{"compound": "Ag adatom on free-standing monolayer 2H-WS2", "method": "r2SCAN+rVV10", "remark": "such values missed their lab check", "transition level ε(0/+) measured from the VBM [eV]": 0.94, "transition level ε(0/+) measured down from the CBM [eV]": 1.03, "(+1/0) charge transition level relative to the vacuum level [eV]": -5.01, "transition level ε(−/0) measured from the VBM [eV]": 2.27, "transition level ε(−/0) measured down from the CBM [eV]": -0.30, "(0/-1) charge transition level relative to the vacuum level [eV]": -3.68}